{"compound": "Ni2Ir", "space_group": "C2/m", "method": "DFT-r2SCAN", "11 component of the elastic stiffness tensor in Voigt notation [GPa]": 410, "12 component of the elastic stiffness tensor in Voigt notation [GPa]": 168, "13 component of the elastic stiffness tensor in Voigt notation [GPa]": 135, "22 component of the elastic stiffness tensor in Voigt notation [GPa]": 410, "23 component of the elastic stiffness tensor in Voigt notation [GPa]": 198, "33 component of the elastic stiffness tensor in Voigt notation [GPa]": 393}
{"compound": "lanthanum yttrium oxide LaY₇O₁₂", "space_group": "No. 24", "method": "DFT-r2SCAN", "11 component of the elastic stiffness tensor in Voigt notation [GPa]": 212, "12 component of the elastic stiffness tensor in Voigt notation [GPa]": 109, "13 component of the elastic stiffness tensor in Voigt notation [GPa]": 110, "22 component of the elastic stiffness tensor in Voigt notation [GPa]": 210, "23 component of the elastic stiffness tensor in Voigt notation [GPa]": 110, "33 component of the elastic stiffness tensor in Voigt notation [GPa]": 215}
{"compound": "PuNi3-type GdFe3", "space_group": "R-3m", "method": "DFT-r2SCAN", "11 component of the elastic stiffness tensor in Voigt notation [GPa]": 170, "12 component of the elastic stiffness tensor in Voigt notation [GPa]": 68.7, "13 component of the elastic stiffness tensor in Voigt notation [GPa]": 63.5, "33 component of the elastic stiffness tensor in Voigt notation [GPa]": 200, "44 component of the elastic stiffness tensor in Voigt notation [GPa]": 49.0, "14 component of the elastic stiffness tensor in Voigt notation [GPa]": 6.4}
{"compound": "cadmium zinc telluride CdZn₂Te₃", "space_group": "No. 9", "method": "r2SCAN+rVV10", "44 component of the elastic stiffness tensor in Voigt notation [GPa]": 18.0, "55 component of the elastic stiffness tensor in Voigt notation [GPa]": 17.6, "66 component of the elastic stiffness tensor in Voigt notation [GPa]": 22.9, "15 component of the elastic stiffness tensor in Voigt notation [GPa]": 7.4, "25 component of the elastic stiffness tensor in Voigt notation [GPa]": -6.9, "35 component of the elastic stiffness tensor in Voigt notation [GPa]": 0.2}
{"compound": "ScCo₂Zn intermetallic", "space_group": "No. 63", "method": "DFT-r2SCAN", "44 component of the elastic stiffness tensor in Voigt notation [GPa]": 16.7, "55 component of the elastic stiffness tensor in Voigt notation [GPa]": 51.7, "66 component of the elastic stiffness tensor in Voigt notation [GPa]": 29.8}
{"compound": "zinc(II) oxide", "space_group": "No. 186", "method": "DFT-r2SCAN", "11 component of the elastic stiffness tensor in Voigt notation [GPa]": 210, "12 component of the elastic stiffness tensor in Voigt notation [GPa]": 132, "13 component of the elastic stiffness tensor in Voigt notation [GPa]": 109, "33 component of the elastic stiffness tensor in Voigt notation [GPa]": 231, "44 component of the elastic stiffness tensor in Voigt notation [GPa]": 36.5}
{"compound": "Ti₂Pd₂InGa intermetallic", "space_group": "No. 187", "method": "DFT-r2SCAN", "11 component of the elastic stiffness tensor in Voigt notation [GPa]": 252, "12 component of the elastic stiffness tensor in Voigt notation [GPa]": 130, "13 component of the elastic stiffness tensor in Voigt notation [GPa]": 80.8, "33 component of the elastic stiffness tensor in Voigt notation [GPa]": 185, "44 component of the elastic stiffness tensor in Voigt notation [GPa]": 33.1}
{"compound": "Cu₂ZrTeSeS", "space_group": "No. 12", "method": "DFT-r2SCAN", "46 component of the elastic stiffness tensor in Voigt notation [GPa]": 1.3}
{"compound": "SrMgCu2Ga2", "space_group": "P-3m1", "method": "DFT-r2SCAN", "11 component of the elastic stiffness tensor in Voigt notation [GPa]": 144, "12 component of the elastic stiffness tensor in Voigt notation [GPa]": 43.8, "13 component of the elastic stiffness tensor in Voigt notation [GPa]": 22.2, "33 component of the elastic stiffness tensor in Voigt notation [GPa]": 114, "44 component of the elastic stiffness tensor in Voigt notation [GPa]": 28.8, "14 component of the elastic stiffness tensor in Voigt notation [GPa]": 7.1}
{"compound": "scandium tungsten fluoride ScWF₆", "space_group": "No. 148", "method": "r2SCAN+U", "15 component of the elastic stiffness tensor in Voigt notation [GPa]": -6.4}
{"compound": "sodium calcium mercury antimonide NaCaHgSb", "space_group": "No. 216", "method": "r2SCAN+rVV10", "11 component of the elastic stiffness tensor in Voigt notation [GPa]": 75.1, "12 component of the elastic stiffness tensor in Voigt notation [GPa]": 16.6, "44 component of the elastic stiffness tensor in Voigt notation [GPa]": 21.7}
{"compound": "Rh₂Al₃ intermetallic", "space_group": "No. 139", "method": "DFT-r2SCAN", "remark": "elastically unstable", "11 component of the elastic stiffness tensor in Voigt notation [GPa]": 147, "12 component of the elastic stiffness tensor in Voigt notation [GPa]": 259, "13 component of the elastic stiffness tensor in Voigt notation [GPa]": 137, "33 component of the elastic stiffness tensor in Voigt notation [GPa]": 278, "44 component of the elastic stiffness tensor in Voigt notation [GPa]": 104, "66 component of the elastic stiffness tensor in Voigt notation [GPa]": 102}
{"compound": "strontium cobalt palladium oxide Sr₂CoPdO₅", "space_group": "No. 36", "method": "r2SCAN+U", "44 component of the elastic stiffness tensor in Voigt notation [GPa]": 58.5, "55 component of the elastic stiffness tensor in Voigt notation [GPa]": 51.4, "66 component of the elastic stiffness tensor in Voigt notation [GPa]": 56.1}
{"compound": "zirconium manganese silicide ZrMnSi₂", "space_group": "No. 71", "method": "DFT-r2SCAN", "44 component of the elastic stiffness tensor in Voigt notation [GPa]": 125, "55 component of the elastic stiffness tensor in Voigt notation [GPa]": 102, "66 component of the elastic stiffness tensor in Voigt notation [GPa]": 105}
{"compound": "lanthanum yttrium selenide LaYSe₃", "space_group": "No. 62", "method": "r2SCAN+rVV10", "44 component of the elastic stiffness tensor in Voigt notation [GPa]": 38.2, "55 component of the elastic stiffness tensor in Voigt notation [GPa]": 37.6, "66 component of the elastic stiffness tensor in Voigt notation [GPa]": 47.4}
{"compound": "K₂Cu(C₂O₄)₂·4H₂O", "space_group": "No. 14", "method": "r2SCAN+rVV10", "11 component of the elastic stiffness tensor in Voigt notation [GPa]": 25.8, "12 component of the elastic stiffness tensor in Voigt notation [GPa]": 21.0, "13 component of the elastic stiffness tensor in Voigt notation [GPa]": 15.6, "22 component of the elastic stiffness tensor in Voigt notation [GPa]": 43.7, "23 component of the elastic stiffness tensor in Voigt notation [GPa]": 22.6, "33 component of the elastic stiffness tensor in Voigt notation [GPa]": 61.6}
{"compound": "La3Ir4Ge4", "space_group": "Immm", "method": "DFT-r2SCAN", "44 component of the elastic stiffness tensor in Voigt notation [GPa]": 44.6, "55 component of the elastic stiffness tensor in Voigt notation [GPa]": 46.1, "66 component of the elastic stiffness tensor in Voigt notation [GPa]": 66.5}
{"compound": "C₇H₁₃NO₂S₂", "space_group": "No. 4", "method": "r2SCAN+rVV10", "11 component of the elastic stiffness tensor in Voigt notation [GPa]": 24.6, "12 component of the elastic stiffness tensor in Voigt notation [GPa]": 6.1, "13 component of the elastic stiffness tensor in Voigt notation [GPa]": 10.5, "22 component of the elastic stiffness tensor in Voigt notation [GPa]": 27.1, "23 component of the elastic stiffness tensor in Voigt notation [GPa]": 5.5, "33 component of the elastic stiffness tensor in Voigt notation [GPa]": 32.8}
{"compound": "Sr₂Au₃Zn₄In intermetallic", "space_group": "No. 115", "method": "DFT-r2SCAN", "11 component of the elastic stiffness tensor in Voigt notation [GPa]": 91.0, "12 component of the elastic stiffness tensor in Voigt notation [GPa]": 45.4, "13 component of the elastic stiffness tensor in Voigt notation [GPa]": 62.6, "33 component of the elastic stiffness tensor in Voigt notation [GPa]": 103, "44 component of the elastic stiffness tensor in Voigt notation [GPa]": 25.5, "66 component of the elastic stiffness tensor in Voigt notation [GPa]": 16.3}
{"compound": "zirconium nitride bromide", "space_group": "No. 59", "method": "r2SCAN+rVV10", "44 component of the elastic stiffness tensor in Voigt notation [GPa]": 10.9, "55 component of the elastic stiffness tensor in Voigt notation [GPa]": 15.0, "66 component of the elastic stiffness tensor in Voigt notation [GPa]": 80.7}
{"compound": "Sc₄PdPt₅ intermetallic", "space_group": "No. 12", "method": "DFT-r2SCAN", "46 component of the elastic stiffness tensor in Voigt notation [GPa]": -1.0}
{"compound": "Sr3CuSb2O9", "space_group": "C2/m", "method": "DFT-r2SCAN", "remark": "elastically unstable", "11 component of the elastic stiffness tensor in Voigt notation [GPa]": 274, "12 component of the elastic stiffness tensor in Voigt notation [GPa]": 87.4, "13 component of the elastic stiffness tensor in Voigt notation [GPa]": 92.6, "22 component of the elastic stiffness tensor in Voigt notation [GPa]": 242, "23 component of the elastic stiffness tensor in Voigt notation [GPa]": 81.8, "33 component of the elastic stiffness tensor in Voigt notation [GPa]": 278}
{"compound": "C₁₀H₁₂CdN₁₀O₁₂", "space_group": "No. 2", "method": "r2SCAN+rVV10", "44 component of the elastic stiffness tensor in Voigt notation [GPa]": 21.9, "55 component of the elastic stiffness tensor in Voigt notation [GPa]": 13.2, "66 component of the elastic stiffness tensor in Voigt notation [GPa]": 10.6, "14 component of the elastic stiffness tensor in Voigt notation [GPa]": 2.4, "15 component of the elastic stiffness tensor in Voigt notation [GPa]": -4.7, "16 component of the elastic stiffness tensor in Voigt notation [GPa]": -1.8}
{"compound": "D022 Mn₃Ge", "method": "DFT-r2SCAN", "11 component of the elastic stiffness tensor in Voigt notation [GPa]": 216, "12 component of the elastic stiffness tensor in Voigt notation [GPa]": 110, "13 component of the elastic stiffness tensor in Voigt notation [GPa]": 75.3, "33 component of the elastic stiffness tensor in Voigt notation [GPa]": 167, "44 component of the elastic stiffness tensor in Voigt notation [GPa]": 98.2, "66 component of the elastic stiffness tensor in Voigt notation [GPa]": 136}